Calculated properties

formula, space group, case, theory, remark, density of states within about 0.2 eV of the Fermi level [states/eV per atom]
ScIrAl2, -, "(001) film, about 14 Å thick (on the ordered crystal's own axes)", r2SCAN meta-GGA, -, 0.508
tetragonal CoNiCu3Al5, "P4mm, tetragonal", "(1 1 0) surface plane, film thickness 6.2 Å", PBEsol+SOC, doubtful, 0.423